Simulation summary

Task: estimate the DFT-PBEsol result for K$_{2}$TaNbO$_{6}$ in P4/mmm (at p = 4 GPa).
Answer: volume 12.4 Å³ per atom